| crystal | symmetry | system | method | theoretical band gap [eV] |
|---|---|---|---|---|
| AsPTe3 | C2/m | nanosheet, 2 layers thick | HSE06@PBE | 0.69 |
| Ga2SeS | P-3m1 | - | PBE+D3(BJ) | 1.17 |
| Al2CO | Ima2 | (100) surface, 7.9 Å film | r2SCAN | 0.66 |
| Li2Zn | R3m | (11-20) surface, 8.5 Å film | PBE+D4 | 0.00 |